First-principles data

Formula	Symmetry	System	Method	Local magnetic moment on Co [μB]
molybdenum hemicarbide	Pbcn, orthorhombic	Co_{Mo}	PBEsol on r²SCAN geometries	0.0